First-principles data

Within HSE06+D3(BJ), TeOCl<sub>2</sub> (space group Pca2<sub>1</sub>, No. 29) (remark: doubtful: it relaxed to a cell whose proportions differ from the given one's by over 8%) is found to have a formation energy of -0.79 eV per atom.